Calculated properties

* RbCu$_{2}$VS$_{4}$ (space group Ama2, No. 40), chlorine atom occupying a sulfur lattice site (next to 2 Cu and 1 V), 1 out of 16: r2SCAN total spin moment m$_{s}$ of the cell 1 μ_B, max. atomic spin moment m$_{s}$ 0.942 μ_B
* BaLa$_{2}$O$_{4}$ (space group Cmcm, No. 63), phosphorus atom occupying an oxygen lattice site (next to 2 Ba and 2 La), x_P = 12.5%: r2SCAN (remark: doubtful) total spin moment m$_{s}$ of the cell 0.143 μ_B, max. atomic spin moment m$_{s}$ 0.100 μ_B
* Ag3VSe4 (space group P-43m), neutral V-on-Ag antisite, 32-atom cell: PBEsol+SOC total spin moment m$_{s}$ of the cell 1.994 μ_B, max. atomic spin moment m$_{s}$ 1.222 μ_B, maximum on-site orbital magnetic moment (absolute value) 0.036 μ_B
* LiSr$_{2}$SiO$_{4}$F (space group P2$_{1}$/m, No. 11), gallium atom occupying a silicon lattice site, 1 out of 4: r2SCAN (remark: doubtful) total spin moment m$_{s}$ of the cell 1 μ_B, max. atomic spin moment m$_{s}$ 0.428 μ_B
* beryllium oxide (space group P6$_{3}$/m, No. 176), neutral interstitial hydrogen, supercell size: 36 atoms: MS2 total spin moment m$_{s}$ of the cell 1 μ_B, max. atomic spin moment m$_{s}$ 0.374 μ_B
* Li2MnTeO6 (space group R3), P substituting for O (site 2 of 2), 8.33% P: r2SCAN (remark: doubtful) total spin moment m$_{s}$ of the cell 6.947 μ_B
* MoIn$_{2}$SbO$_{8}$ (space group Cmmm, No. 65), neutral oxygen vacancy defect (next to 1 In, 1 Mo and 1 Sb), supercell size: 24 atoms: r2SCAN+D3(BJ) (remark: not the ground state) total spin moment m$_{s}$ of the cell 2 μ_B, max. atomic spin moment m$_{s}$ 0.585 μ_B
* ZrTi3Se8, neutral Se vacancy (next to 2 Ti and 1 Zr) in a sheet, 36-atom cell: r2SCAN (remark: doubtful: the moment doesn't fit the electron count, so bands are partly filled on this k-mesh) total spin moment m$_{s}$ of the cell 1.003 μ_B, max. atomic spin moment m$_{s}$ 0.264 μ_B